First-principles data

cubic Mg4N12P6Te in I-43m, conduction electrons by HSE06 + SOC => thermopower at 600 K for a doping level of 1e+18 cm⁻³ -545 μV K⁻¹, thermopower at 600 K for a doping level of 1e+19 cm⁻³ -352 μV K⁻¹, thermopower at 600 K for a doping level of 1e+20 cm⁻³ -190 μV K⁻¹, thermopower at 600 K for a doping level of 1e+21 cm⁻³ -82 μV K⁻¹
PbAlO(BO3) in Pnma, holes by HSE06 + SOC => thermopower at 600 K for a doping level of 1e+18 cm⁻³ 618 μV K⁻¹, thermopower at 600 K for a doping level of 1e+19 cm⁻³ 420 μV K⁻¹, thermopower at 600 K for a doping level of 1e+20 cm⁻³ 228 μV K⁻¹, thermopower at 600 K for a doping level of 1e+21 cm⁻³ 76 μV K⁻¹
tetragonal BeCdGe2P4 in I-4, holes by HSE06 + SOC => thermopower at 600 K for a doping level of 1e+18 cm⁻³ 587 μV K⁻¹, thermopower at 600 K for a doping level of 1e+19 cm⁻³ 391 μV K⁻¹, thermopower at 600 K for a doping level of 1e+20 cm⁻³ 215 μV K⁻¹, thermopower at 600 K for a doping level of 1e+21 cm⁻³ 94 μV K⁻¹
monoclinic C14H16N14Zn in C2/m, holes by HSE06 + SOC (remark: The holes are so heavy that they may hop rather than move in bands, which the calculation assumes) => thermopower at 600 K for a doping level of 1e+18 cm⁻³ 763 μV K⁻¹, thermopower at 600 K for a doping level of 1e+19 cm⁻³ 565 μV K⁻¹, thermopower at 600 K for a doping level of 1e+20 cm⁻³ 366 μV K⁻¹, thermopower at 600 K for a doping level of 1e+21 cm⁻³ 162 μV K⁻¹
Na8SnSi6O18 in R-3m, electrons by r2SCAN + SOC => thermopower at 600 K for a doping level of 1e+18 cm⁻³ -494 μV K⁻¹, thermopower at 600 K for a doping level of 1e+19 cm⁻³ -298 μV K⁻¹, thermopower at 600 K for a doping level of 1e+20 cm⁻³ -124 μV K⁻¹
HfSn2F8 in C2/m, electrons by r2SCAN + SOC => thermopower at 600 K for a doping level of 1e+18 cm⁻³ -713 μV K⁻¹, thermopower at 600 K for a doping level of 1e+19 cm⁻³ -515 μV K⁻¹, thermopower at 600 K for a doping level of 1e+20 cm⁻³ -317 μV K⁻¹, thermopower at 600 K for a doping level of 1e+21 cm⁻³ -123 μV K⁻¹
tetragonal Ag2Ba2F2STe in P4mm, conduction electrons by HSE06 + SOC => thermopower at 600 K for a doping level of 1e+18 cm⁻³ -451 μV K⁻¹, thermopower at 600 K for a doping level of 1e+19 cm⁻³ -258 μV K⁻¹, thermopower at 600 K for a doping level of 1e+20 cm⁻³ -98 μV K⁻¹
triclinic Al2MgSeTe3 in P1, conduction electrons by r2SCAN + SOC => thermopower at 600 K for a doping level of 1e+18 cm⁻³ -546 μV K⁻¹, thermopower at 600 K for a doping level of 1e+19 cm⁻³ -352 μV K⁻¹, thermopower at 600 K for a doping level of 1e+20 cm⁻³ -193 μV K⁻¹, thermopower at 600 K for a doping level of 1e+21 cm⁻³ -88 μV K⁻¹
orthorhombic BaBi2O6 in Fddd, conduction electrons by HSE06 + SOC => thermopower at 600 K for a doping level of 1e+18 cm⁻³ -483 μV K⁻¹, thermopower at 600 K for a doping level of 1e+19 cm⁻³ -288 μV K⁻¹, thermopower at 600 K for a doping level of 1e+20 cm⁻³ -118 μV K⁻¹
orthorhombic Ca5Ga2Sb6 in Pbam, holes by HSE06 + SOC => thermopower at 600 K for a doping level of 1e+18 cm⁻³ -2 μV K⁻¹, thermopower at 600 K for a doping level of 1e+19 cm⁻³ 267 μV K⁻¹, thermopower at 600 K for a doping level of 1e+20 cm⁻³ 182 μV K⁻¹, thermopower at 600 K for a doping level of 1e+21 cm⁻³ 19 μV K⁻¹
cubic PbSn3Te4 in Pm-3m, conduction electrons by HSE06 + SOC => thermopower at 600 K for a doping level of 1e+18 cm⁻³ 25 μV K⁻¹, thermopower at 600 K for a doping level of 1e+19 cm⁻³ -4 μV K⁻¹, thermopower at 600 K for a doping level of 1e+20 cm⁻³ -75 μV K⁻¹, thermopower at 600 K for a doping level of 1e+21 cm⁻³ -82 μV K⁻¹
Ag3VSe3S in R3m, electrons by r2SCAN + SOC (remark: The undoped crystal's own electrons and holes change the coefficient by 10 μV/K or more up to 10¹⁹ per cm³ at 600 K and up to 10²⁰ at 900 K, and the second set's often at heavier doping and lower temperature too. Those values, of which some even have their sign reversed, hang on the gap, and on giving electrons and holes the same relaxation time. r2SCAN usually makes a gap too narrow. HSE06 gives these bands a gap of 1.53 eV; The electrons are so heavy that they may hop rather than move in bands, which the calculation assumes) => thermopower at 600 K for a doping level of 1e+18 cm⁻³ -172 μV K⁻¹, thermopower at 600 K for a doping level of 1e+19 cm⁻³ -644 μV K⁻¹, thermopower at 600 K for a doping level of 1e+20 cm⁻³ -459 μV K⁻¹, thermopower at 600 K for a doping level of 1e+21 cm⁻³ -258 μV K⁻¹
tetragonal potassium tetraperoxoniobate in I-42m, holes by r2SCAN + SOC (remark: The holes are so heavy that they may hop rather than move in bands, which the calculation assumes) => thermopower at 600 K for a doping level of 1e+18 cm⁻³ 796 μV K⁻¹, thermopower at 600 K for a doping level of 1e+19 cm⁻³ 598 μV K⁻¹, thermopower at 600 K for a doping level of 1e+20 cm⁻³ 399 μV K⁻¹, thermopower at 600 K for a doping level of 1e+21 cm⁻³ 201 μV K⁻¹
HgIn4P4S in R3m, holes by HSE06 + SOC => thermopower at 600 K for a doping level of 1e+18 cm⁻³ 576 μV K⁻¹, thermopower at 600 K for a doping level of 1e+19 cm⁻³ 381 μV K⁻¹, thermopower at 600 K for a doping level of 1e+20 cm⁻³ 204 μV K⁻¹, thermopower at 600 K for a doping level of 1e+21 cm⁻³ 82 μV K⁻¹
rhombohedral S3SbTl3 in R3m, holes by HSE06 + SOC => thermopower at 600 K for a doping level of 1e+18 cm⁻³ 635 μV K⁻¹, thermopower at 600 K for a doping level of 1e+19 cm⁻³ 438 μV K⁻¹, thermopower at 600 K for a doping level of 1e+20 cm⁻³ 253 μV K⁻¹, thermopower at 600 K for a doping level of 1e+21 cm⁻³ 122 μV K⁻¹
orthorhombic Cu2Se4SiSr in I222, holes by HSE06 + SOC => thermopower at 600 K for a doping level of 1e+18 cm⁻³ 470 μV K⁻¹, thermopower at 600 K for a doping level of 1e+19 cm⁻³ 276 μV K⁻¹, thermopower at 600 K for a doping level of 1e+20 cm⁻³ 110 μV K⁻¹
orthorhombic AgNbS3 in Cmcm, holes by HSE06 + SOC => thermopower at 600 K for a doping level of 1e+18 cm⁻³ 140 μV K⁻¹, thermopower at 600 K for a doping level of 1e+19 cm⁻³ 285 μV K⁻¹, thermopower at 600 K for a doping level of 1e+20 cm⁻³ 134 μV K⁻¹, thermopower at 600 K for a doping level of 1e+21 cm⁻³ 51 μV K⁻¹
PbO2 in C2/m, electrons by r2SCAN + SOC (remark: The undoped crystal's own electrons and holes change the coefficient by 10 μV/K or more up to 10¹⁸ per cm³ at 300 K, up to 10¹⁹ at 600 K and up to 10¹⁹ at 900 K, and the second set's often at heavier doping and lower temperature too. Those values hang on the gap, and on giving electrons and holes the same relaxation time. r2SCAN usually makes a gap too narrow. HSE06 gives these bands a gap of 0.77 eV) => thermopower at 600 K for a doping level of 1e+18 cm⁻³ -111 μV K⁻¹, thermopower at 600 K for a doping level of 1e+19 cm⁻³ -114 μV K⁻¹, thermopower at 600 K for a doping level of 1e+20 cm⁻³ -64 μV K⁻¹
monoclinic Au2BaGeS2Se2 in C2, holes by r2SCAN + SOC (remark: The undoped crystal's own electrons and holes change the coefficient by 10 μV/K or more up to 10¹⁸ per cm³ at 900 K, and the second set's often at heavier doping and lower temperature too. Those values hang on the gap, and on giving electrons and holes the same relaxation time. r2SCAN usually makes a gap too narrow. HSE06 gives these bands a gap of 1.38 eV) => thermopower at 600 K for a doping level of 1e+18 cm⁻³ 521 μV K⁻¹, thermopower at 600 K for a doping level of 1e+19 cm⁻³ 324 μV K⁻¹, thermopower at 600 K for a doping level of 1e+20 cm⁻³ 143 μV K⁻¹, thermopower at 600 K for a doping level of 1e+21 cm⁻³ 35 μV K⁻¹
rhombohedral potassium beryllium fluoroborate in R32, conduction electrons by r2SCAN + SOC => thermopower at 600 K for a doping level of 1e+18 cm⁻³ -515 μV K⁻¹, thermopower at 600 K for a doping level of 1e+19 cm⁻³ -319 μV K⁻¹, thermopower at 600 K for a doping level of 1e+20 cm⁻³ -140 μV K⁻¹
tetragonal strontium hydride bromide in P4/nmm, conduction electrons by r2SCAN + SOC => thermopower at 600 K for a doping level of 1e+18 cm⁻³ -508 μV K⁻¹, thermopower at 600 K for a doping level of 1e+19 cm⁻³ -312 μV K⁻¹, thermopower at 600 K for a doping level of 1e+20 cm⁻³ -136 μV K⁻¹
Pt5TlAs in P4/mmm, electrons by HSE06 + SOC => thermopower at 600 K for a doping level of 1e+18 cm⁻³ -3 μV K⁻¹, thermopower at 600 K for a doping level of 1e+19 cm⁻³ -3 μV K⁻¹, thermopower at 600 K for a doping level of 1e+20 cm⁻³ -4 μV K⁻¹, thermopower at 600 K for a doping level of 1e+21 cm⁻³ -11 μV K⁻¹
monoclinic ordered Mg0.5Hg0.5S in Cm, conduction electrons by HSE06 + SOC => thermopower at 600 K for a doping level of 1e+18 cm⁻³ -386 μV K⁻¹, thermopower at 600 K for a doping level of 1e+19 cm⁻³ -198 μV K⁻¹, thermopower at 600 K for a doping level of 1e+20 cm⁻³ -65 μV K⁻¹
monoclinic Pb6Se5 in C2/m, holes by HSE06 + SOC => thermopower at 600 K for a doping level of 1e+18 cm⁻³ -14 μV K⁻¹, thermopower at 600 K for a doping level of 1e+19 cm⁻³ -13 μV K⁻¹, thermopower at 600 K for a doping level of 1e+20 cm⁻³ -1 μV K⁻¹, thermopower at 600 K for a doping level of 1e+21 cm⁻³ 40 μV K⁻¹